Computed values

At the r2SCAN+rVV10 level, YSe2 (Immm, #71) shows a ΔEf of -1.81 eV per atom. According to r2SCAN+rVV10, Mg7InBi6 (R3, #146) has a ΔEf of -0.16 eV per atom. According to r2SCAN+rVV10, rock-salt KBr (Fm-3m, #225) has a ΔEf of -1.98 eV per atom. In experiments on it, the formation enthalpy is -94.06 kcal/mol (298 K). At the r2SCAN meta-GGA level, NaBaIrF6 (P312, #149) shows a ΔEf of -2.78 eV per atom. According to r2SCAN+rVV10, AgInSe2 (P3m1) has a ΔEf of -0.41 eV per atom. When AgInSe2 (I-42d) is measured, the formation enthalpy is -241.8 kJ/mol. According to r2SCAN+rVV10, Pa2NiBi4 (P-4m2) has a ΔEf of -0.34 eV per atom. At the r2SCAN+U level, CeAmV2O8 (I-4m2, #119) shows a ΔEf of -3.07 eV per atom. At the r2SCAN+rVV10 level, Yb2Te5O13 (P-1) shows a ΔEf of -1.80 eV per atom.